{"compound": "Ga8C", "space_group": "C2/c", "method": "DFT (r2SCAN)", "mass per unit volume [g/cm³]": 5.54, "energy relative to the most stable decomposition products [meV per atom]": 53, "atomisation energy per atom [eV/atom]": 3.32, "electronic density of states at the Fermi level N(EF) [per eV per atom]": 0.19}
{"compound": "LiBaSr2Sc2GaAs2O5", "space_group": "Imma", "method": "DFT (r2SCAN)", "bulk modulus K [GPa]": 83}
{"compound": "NaFeO3", "space_group": "R-3c", "method": "DFT (r2SCAN)", "highest magnetic moment on any atom [μ_B]": 2.70, "magnetisation μ0M [T]": 0.94, "absolute spin polarisation at the Fermi level [%]": 46, "E(lowest non-FM order) − E(FM) [meV per magnetic atom]": 26}
{"compound": "BaGe2O4", "space_group": "P-1", "method": "DFT (r2SCAN)", "calculated band gap [eV]": 3.77}